Calculated properties

With r2SCAN with semicore states, we obtain for an O atom (bonded to 2 In and 2 Zn at 1.93 to 2.37 Å) in amorphous In-Zn oxide (In:Zn = 1:1) (defect-free, quenched sample 3) (remark: such values missed their lab check; a learned potential made the glass) a NQCC C_Q for ¹⁷O of -1.65 MHz.
Calculations on a Zn atom (neighbours O at 1.92, 1.97 and 2.01 Å; nearest metal In at 2.77 Å; 5.1 Å from the defect) at an O vacancy (charge +1; the missing O was bonded to 2 In, 1 Ga and 1 Zn; nearest metals Ga at 1.9 Å, Zn at 2.4 Å, In at 2.7 Å, In at 2.8 Å and Zn at 3.4 Å) in low-density a-InGaZnO4 model with ρ = 4.75 g·cm⁻³ with r2SCAN (remark: not checked against measurements; a learned potential made the glass; the isotropic part lacks core polarization; this form is never the stable one in HSE06) yield an isotropic HFCC of ⁶⁷Zn of 244 MHz, a principal value of A(⁶⁷Zn) with the smallest magnitude of 231 MHz, an intermediate-magnitude principal component of the zinc-67 hyperfine interaction of 236 MHz and a ⁶⁷Zn hyperfine tensor eigenvalue of greatest magnitude of 264 MHz.
With optB88-vdW//rev-vdW-DF2, we obtain for bond scission in SiH2I2* giving SiH2I* + I* on Si-terminated tetragonal MoSi2(112) after adsorption of an additional 16.9 Si atoms nm⁻² (simulation cell of 1.24 nm² in the surface plane) (remark: the same calculation in rev-vdW-DF2 missed its lab check on clean surfaces' barriers; the layer has a lower arrangement that the search missed; the surface itself rearranges; counts from the reactant's rearranged layer) an Ea,app (from the gas-phase reactant) of -0.54 eV and a transition-state destabilization relative to the clean surface, both energies referenced to the gas (positive = less stable) of -0.06 eV.
Calculations on gaseous [GaBr3]2 (name: gallium tribromide dimer) with r2SCAN-D4//ωB97X-D3(BJ) (remark: this method's mean absolute error is over its lab check's limit) yield an ionization energy without geometry relaxation of 9.61 eV.